[r2SCAN meta-GGA] CsRbHgGeSe4 (I222): mean distance from Cs to its 14 nearest neighbours = 3.818 Å